First-principles data

| Crystal | Symmetry | Case | Functional | Formation energy E_f [eV] |
|---|---|---|---|---|
| IrCuAl4 | I422, no. 97 | neutral iridium monovacancy, relative to the pure elements, supercell of 24 atoms | DFT (PBE) | 2.7 |